Simulation summary

[r²SCAN+rVV10 on rescaled rev-vdW-DF2 geometries] subsurface interstitial O under the stepped Ru(10-15) surface, the most weakly bound atom of an adsorbed layer of 14.8 O atoms/nm² (15 per cell), with the others left on the surface, most stable site 2.15 to 4.3 Å deep (remark: the same calculation in rev-vdW-DF2 missed its lab check on pure metals): E_rel with respect to O_ads = 2.76 eV
[rev-vdW-DF2] O occupying a subsurface interstitial site under the tetragonal MoSi2(110) surface with mixed Mo/Si termination, weakest-bound of 5 O_ads per cell (9.3 nm⁻²) taken to its lowest-energy site with depth between 2.15 and 4.3 Å, the rest remaining O_ads (remark: this method missed its lab check on pure metals): E_rel with respect to O_ads = 3.09 eV